PBE+D3(BJ) gives GaAlP2 (Pmc21) (+2.4% uniaxial strain along [001]) a conduction-band effective mass of 0.28 m₀.
LDA predicts that delta-MgB2H8 (+1% biaxial strain in the (100) plane, other dimensions held) has a conduction-band effective mass of 0.52 m₀.
BLYP+D3 gives Na2CuP (Cmcm) a conduction-band effective mass of 0.26 m₀.
LAK gives a sheet of SiP (-2% biaxial strain in its plane) (remark: doubtful) a conduction-band effective mass of 0.57 m₀.